Compound, System, Functional, Remark, Bond dissociation energy at 0 K [eV]
gas-phase dissociation BMe2(StBu) → BMe(StBu) + CH3, -, CCSD(T)//ωB97X-D3(BJ), not checked against measurements, 4.16
gas-phase dissociation SiF3(iPr-amd) → SiF2(iPr-amd) + F, "iPr-amd: N,N'-diisopropylacetamidinato", ωB97M-V//ωB97X-D3(BJ), not checked against measurements, 6.97
gas-phase dissociation Ti(NHMe)(NMe2)3 → Ti(NHMe)(NMe2)2 + NMe2, -, ωB97M-V//ωB97X-D3(BJ), not checked against measurements, 3.22
reaction SbCl2(NiPr2)(g) → SbCl(NiPr2)(g) + Cl(g), -, PBE0-D3(BJ)//ωB97X-D3(BJ), not checked against measurements, 3.50
bond scission in a free W(PF3)4 molecule to form W(PF3)3 and PF3, -, ωB97M-V//ωB97X-D3(BJ), not checked against measurements, 1.76
the gas-phase dissociation BH2(NiPr2) → BH2 + NiPr2, -, B2GP-PLYP-D3(BJ)//ωB97X-D3(BJ), not checked against measurements, 5.52